First-principles data

Task: estimate the r2SCAN meta-GGA result for Ba4Pt6O19 in I23.
Answer: computed electronic band gap 0.00 eV

Q: What does r2SCANh give for DyPdSb in F-43m?
A: The density ρ is 9.26 g/cc and the energy relative to the most stable decomposition products is -172 meV/atom.